compound  space group  method  remark  net magnetic moment [μB per atom]
tetragonal LaRh2Si2N  I4/mmm, #139  r2SCAN meta-GGA  -  0.00
rhombohedral AlRhO3  R-3, #148  r2SCAN meta-GGA  -  0.00
LiBeCl3  C2/m  r²SCAN+rVV10  -  0.00
beta-stannous sulfide  -  rev-vdW-DF2  -  0.00
hexagonal KCoO2  P63/mmc, #194  r²SCAN+U  -  0.00
rhombohedral MgHfF6  R-3, #148  r2SCAN meta-GGA  -  0.00
rhombohedral K3Nb3MoO12  R3m, #160  r2SCAN meta-GGA  -  0.00
trigonal Zr2N2Se  P-3m1, #164  r²SCAN+rVV10  -  0.00
orthorhombic Pd2B  Pnnm, #58  r2SCAN meta-GGA  -  0.00
orthorhombic ZnGeAsP  Pmc21, #26  HSE06 hybrid DFT  -  0.00
cubic K2ThWO6  Fm-3m, #225  r2SCAN meta-GGA  -  0.00
LuIrH3  Pm-3m  r2SCAN meta-GGA  -  0.00
triclinic Cs2TaO3F  P1, #1  r²SCAN+rVV10  -  0.00
trigonal Cu2SeS  P3m1, #156  r2SCAN meta-GGA  -  0.00
Y2AlH2  I4/mmm  r2SCAN meta-GGA  -  0.00
trigonal InGa3SeS3  P3m1, #156  rev-vdW-DF2  -  0.00
hexagonal SrCuSi  P-6m2, #187  r2SCAN meta-GGA  -  0.00
triclinic MoTe4Br  P-1, #2  rev-vdW-DF2  -  0.00
monoclinic Ca3AlN3  P21/c, #14  r2SCAN meta-GGA  -  0.00
hexagonal Zr5Sb4  P63/mcm, #193  r2SCAN meta-GGA  -  0.00
rhombohedral La2Cd14Zn3  R-3m, #166  r2SCAN meta-GGA  -  0.00
tetragonal MgIn2Te4 (magnesium indium telluride)  I-4, #82  r2SCAN meta-GGA  -  0.00
orthorhombic RbBi2F7  Cmm2, #35  r2SCAN meta-GGA  -  0.00
triclinic distrontium divanadate  -  r2SCAN meta-GGA  -  0.00
trigonal KAcPo2  P-3m1, #164  r²SCAN+rVV10  -  0.00
Tb2(AsO4)(PO4)  Pc  r2SCAN meta-GGA  4f moments left out  0.00
cubic K2TlAsS3  P213, #198  DFT (PBEsol)  -  0.00
tetragonal V5NiGe2  I4/mcm, #140  DFT (PBEsol)  -  0.00
monoclinic LaTiVO6  Cm, #8  r2SCAN meta-GGA  -  0.00
rhombohedral LuBO3 (lutetium orthoborate)  R3, #146  r2SCAN meta-GGA  -  0.00
hexagonal TaNb2GaB4  P-6m2, #187  DFT (PBEsol)  -  0.00
cubic Cs2NaRhF6  Fm-3m, #225  r²SCAN+rVV10  -  0.00